Computed values

A-type Y2O3, neutral native Y interstitial, 30-atom cell by DFT-HSE06 (remark: doubtful) -> net magnetic moment of the simulation cell (spin only) 0.000 μ_B, maximum atom-resolved spin moment 0.000 μ_B
InGaAl6N8 in Pm, neutral vacant N site (site 4 of 8), 32-atom cell by DFT-PBEsol -> computed electronic gap between occupied and empty levels 0.000 eV
MgZn5S6 in Cm, Cu dopant on a Zn site (site 4 of 5), 1 in 15 by PW91 (remark: doubtful: the moment doesn't fit the electron count, so bands are partly filled on this k-mesh) -> net magnetic moment of the simulation cell (spin only) 0.808 μ_B, maximum atom-resolved spin moment 0.270 μ_B
Hf2NiCu(0 1 0) surface in Amm2, 9.7 Å film by optB88-vdW -> E_vac − EF 3.90 eV